## Cu₂CaO₄ (space group I4₁/a), wavelength: 670, thickness: 2500, diameter: 30, bias: 5, gap: HSE06, bands: semilocal
a photodiode's simulation (drift-diffusion, with HSE06's gap and AMSET on r2SCAN's bands) results
quantum efficiency under 670 nm illumination: 0.00 %
bandwidth-efficiency product: 0.00 GHz